First-principles data

Formula	Space group	Theory	Remark	E<sub>mix</sub> (ref. Rb<sub>2</sub>MgZn<sub>2</sub>Se<sub>4</sub> and K<sub>2</sub>MgZn<sub>2</sub>Se<sub>4</sub>, both C2/m) [meV/atom]
KRbMgZn<sub>2</sub>Se<sub>4</sub>	Cm	r²SCAN+D4	doubtful: it includes the strain energy of another functional's geometry	1.927